DFT results

- MnTe2S6 (C2/m), sheet, 2 layers: r2SCAN+rVV10 cleaving energy 0.29 J/m²
- Li4Cl3Br (Pm-3m, no. 221), Ag_Li (next to 6 Cl), 1/16 substitution: DFT (LDA) (remark: doubtful: it includes the strain energy of another functional's geometry) substitution energy 3.19 eV
- A-type Y2O3 (P-3m1): hybrid DFT (HSE06) theoretical band gap Eg 5.75 eV; vs experiment: Y2O3 (Ia-3): band gap 5.5 eV
- MgHg3SeTe3 (P1): PBEsol+D3(BJ) (remark: doubtful: so small a gap may close between the k-points) theoretical band gap Eg 0.06 eV
- VTiGe(001) (I4/mmm, no. 139), d_slab = 20.8 Å: optB88-vdW workfunction 3.73 eV
- Au4PtSc5(110) (P4/mmm, no. 123), d_slab = 9.4 Å: r2SCAN+SOC workfunction 3.66 eV
- Cu4Ni4Sr3 (I-42m, no. 121), Y_Sr, 1/9 substitution: hybrid DFT (HSE06) (remark: doubtful: the average over energy may be far from the value at the Fermi level itself, and can even change the other way) electronic DOS in a window of about ±0.4 eV centered on the Fermi energy 0.210 states/eV per atom
- Ba2SnTe3 (C2/c): DFT-PBEsol (remark: doubtful) average electron effective mass 0.24 m₀
- MoW4Nb (C2/m, no. 12), Zr_W (next to 2 Mo, 1 Nb and 5 W), 1/24 substitution: hybrid DFT (HSE06) substitution energy 0.53 eV
- L12 Cu3Au, Ge_Au, 1/8 substitution: optB86b-vdW (remark: doubtful: it includes the strain energy of another functional's geometry) substitution energy 0.31 eV
- Rh5IrMo2 (Amm2, no. 38), neutral V_Rh (site 3 of 3), 32-atom cell, μi = μi(pure element): DFT (r2SCAN) defect formation energy 2.37 eV
- PtZrSe2Te2 (P-3m1, no. 164), Cr_Pt, 1/4 substitution: r2SCAN+rVV10 a-axis length 3.846 Å, c-axis length 12.34 Å, average nearest-neighbor distance at the 6-coordinate dopant site 2.700 Å, volumetric strain based on volume per atom -0.005 %
- SnAu3Pd4(100) (I4/mmm, no. 139), d_slab = 10.4 Å: DFT (r2SCAN) electronic DOS in a window of about ±0.2 eV centered on the Fermi energy 0.302 states/eV per atom
- Rh2Sc7Se2, thin (010)-oriented layer, thickness ≈ 14 Å, indices referred to the ordered cell: DFT (r2SCAN) electronic DOS in a window of about ±0.2 eV centered on the Fermi energy 0.876 states/eV per atom
- AuAgNb10 (C2/m, no. 12): DFT (r2SCAN) calculated density 9.615 g/cm3, average nearest-neighbor distance 2.799 Å, a-axis length 9.320 Å, unit cell dimension b 6.761 Å, c-axis length 7.154 Å, conventional unit-cell parameter β 109.0 °
- SnPdMgLi(110) (F-43m, no. 216), d_slab = 4.5 Å: DFT-PBEsol specific surface energy 0.92 J/m²
- NiPtCoSi3(11-20) (R3m, no. 160), d_slab = 7.4 Å: rMS-RPBEl theoretical band gap Eg 0.00 eV
- Sn3Si13 (Pm, no. 6), Pb_Sn (site 2 of 3), 1/6 substitution: PET-OMat-S (machine-learned potential) substitution energy 0.77 eV
- AlInSe3 (Cc, no. 9), Ge_In, 1/6 substitution: r2SCAN+D3(BJ)-ATM M_tot per cell 0.917 Bohr magnetons, highest spin magnetic moment among all atomic sites 0.177 Bohr magnetons
- GaRuMg (Amm2, no. 38): PET-MAD-S 1.6 (machine-learned potential) (remark: without LO-TO splitting) maximum zone-center phonon frequency (no LO-TO splitting) 358 cm^-1
- Ga4In4Se7Te (P1, no. 1), Zn_In (site 1 of 4), 1/8 substitution: r2SCAN+D3(BJ) substitution energy 0.70 eV
- MoTiC (R3m, no. 160), neutral V_C (site 2 of 2), 24-atom supercell: DFT-PBEsol electronic DOS in a window of about ±0.4 eV centered on the Fermi energy 0.752 states/eV per atom
- HfRuPdGa (I-4m2), (100) surface, 6.3 Å film: DFT-PBEsol specific surface energy 2.14 J/m²
- Pd3Pt4(100) (Immm, no. 71), d_slab = 4.1 Å: DFT (LDA) electronic DOS in a window of about ±0.2 eV centered on the Fermi energy 2.650 states/eV per atom